tetragonal Pd5AgSe (P4/mmm) | SG4 | density of states within about 0.2 eV of the Fermi level 0.462 states/eV per atom
UAu2Ge2 (I4/mmm) | r²SCAN (remark: not the ground state; doubtful: the cells may be in different spin or electronic states, so their differences needn't come from the stated change) | density of states within about 0.2 eV of the Fermi level 0.799 states/eV per atom | spin polarisation near the Fermi level 69.52 % | largest spin moment on one atom 2.632 μB
trigonal Ta3Ru2CN4 (P3m1) | GGA-PBEsol | density of states within about 0.2 eV of the Fermi level 0.682 states/eV per atom
tetragonal V2Si (I4/mmm) | vdW-DF-C09 | density of states within about 0.2 eV of the Fermi level 0.582 states/eV per atom | mean Fermi velocity 3.380 10⁵ m/s
trigonal Pb7Bi2 (P-31m) | LDA (remark: doubtful: the k-mesh, or the interpolation on it, may be too coarse) | density of states within about 0.2 eV of the Fermi level 0.582 states/eV per atom
rhombohedral Ti3NbC2N2 (R3m), -3% uniaxial strain along [11-20] | GGA-PBEsol | density of states within about 0.2 eV of the Fermi level 0.356 states/eV per atom | energy relative to the unstrained cell 13.41 meV/atom | uniaxial stress, positive in tension -14.64 GPa
tetragonal MgAg5P (P4/mmm) | WC | density of states within about 0.2 eV of the Fermi level 0.327 states/eV per atom
La2Ni3ZnSb4 (P-4m2), -1% uniaxial strain along [110] | GGA-PBEsol (remark: doubtful: the average over energy may be far from the value at the Fermi level itself, and can even change the other way) | density of states within about 0.2 eV of the Fermi level 0.391 states/eV per atom
hexagonal Mo2AlN (P6_3/mmc), +2% biaxial strain in the (11-20) plane, other dimensions held | GGA-PBEsol | density of states within about 0.2 eV of the Fermi level 0.753 states/eV per atom | energy relative to the unstrained cell 14.96 meV/atom | mean in-plane stress, positive in tension 9.589 GPa
tetragonal Fe2Pt5Zn (I4/mmm) | r²SCAN | density of states within about 0.2 eV of the Fermi level 0.610 states/eV per atom | spin polarisation near the Fermi level -28.28 % | largest spin moment on one atom 3.326 μB
TiMoN2 (P4/mmm) | MGGAC | density of states within about 0.2 eV of the Fermi level 0.551 states/eV per atom | mean Fermi velocity 5.274 10⁵ m/s
monoclinic RhCu4Al5 (C2/m), +1.5% biaxial strain in the (010) plane | HSE06 | density of states within about 0.2 eV of the Fermi level 0.234 states/eV per atom | energy relative to the unstrained cell 4.908 meV/atom | mean in-plane stress, positive in tension 3.608 GPa
Sc3C2 (R-3m), at 5 GPa | revTPSS | density of states within about 0.2 eV of the Fermi level 0.408 states/eV per atom
trigonal Ni2InCuSn4 (P-3m1), on the lattice of Ni2PdCuSn4 | GGA-PBEsol | density of states within about 0.2 eV of the Fermi level 0.383 states/eV per atom | shear modulus (Hill average) 48.67 GPa | Young's modulus (Hill average) 130.5 GPa | elastic constant C11 199.1 GPa | elastic constant C12 122.5 GPa | elastic constant C13 99.54 GPa
monoclinic La2V2C3 (C2/m) | SCAN | density of states within about 0.2 eV of the Fermi level 0.587 states/eV per atom
Cr2Hf2C3 (R3m), +1% biaxial strain in the (10-10) plane | GGA-PBEsol (remark: doubtful: the average over energy may be far from the value at the Fermi level itself, and can even change the other way) | density of states within about 0.2 eV of the Fermi level 0.318 states/eV per atom
Mg2Fe3In (R-3m) | LDA | density of states within about 0.2 eV of the Fermi level 0.985 states/eV per atom | spin polarisation near the Fermi level -32.01 % | shear modulus (Hill average) 50.48 GPa | Young's modulus (Hill average) 130.3 GPa | elastic constant C11 166.0 GPa | elastic constant C12 81.24 GPa
tetragonal Sr5Ag (P4/mmm) | GGA-PBEsol | density of states within about 0.2 eV of the Fermi level 0.927 states/eV per atom | shear modulus (Hill average) 9.43 GPa | Young's modulus (Hill average) 23.75 GPa | elastic constant C11 36.69 GPa | elastic constant C12 2.11 GPa | elastic constant C13 11.45 GPa
trigonal HfW2Se4Te2 (P3m1) | r2SCAN+rVV10 | density of states within about 0.2 eV of the Fermi level 0.354 states/eV per atom
PtMo2Se2Te4 (P-6m2) | HSE12 | density of states within about 0.2 eV of the Fermi level 0.205 states/eV per atom
monoclinic Ni2Fe (P2/m), +3.6% shear strain between [010] and [001] | GGA-PBEsol | density of states within about 0.2 eV of the Fermi level 0.926 states/eV per atom | spin polarisation near the Fermi level -63.02 % | largest spin moment on one atom 2.593 μB | energy relative to the unstrained cell 3.329 meV/atom | shear stress 2.765 GPa
rhombohedral Eu4MgIn3 (R-3m) | r²SCAN | density of states within about 0.2 eV of the Fermi level 1.485 states/eV per atom | spin polarisation near the Fermi level 62.23 % | shear modulus (Hill average) 18.84 GPa | Young's modulus (Hill average) 47.63 GPa | elastic constant C11 71.37 GPa | elastic constant C12 19.88 GPa
Zr2IrPd3Si4 (P-4m2) | r2SCAN+rVV10 | density of states within about 0.2 eV of the Fermi level 0.237 states/eV per atom
YCrFeCoC (Pmmm), -1.5% biaxial strain in the (001) plane | optPBE-vdW | density of states within about 0.2 eV of the Fermi level 0.835 states/eV per atom | spin polarisation near the Fermi level -17.50 % | largest spin moment on one atom 1.337 μB